Computed values

Q: What does HSE06 give for Mg on Ti's site next to Mg on Ti's site in rutile TiO2 (P42/mnm) (charge -1, spin 1/2, about C1 symmetry, nucleus: Ti with 6 O at 1.80 to 2.16 Å, 2.16 Å from the atom with the most spin) (remark: this charge is never the stable one)?
A: The d-orbital spin population in the atom's PAW sphere is -0.006 electrons.